Simulation summary

- TiNbCN (P4/mmm): PET-OMAD-S (machine-learned potential) E_form -1.24 eV atom⁻¹
- rhombohedral In₄AlNSb₄ (R3m, rhombohedral): r²SCAN E_form 0.01 eV atom⁻¹
- orthorhombic Sc₂AgZn (Cmcm, orthorhombic): PET-OMat-S (machine-learned potential) E_form -0.34 eV atom⁻¹
- Na4BeAs2 (R-3m): PBEsol E_form -0.35 eV atom⁻¹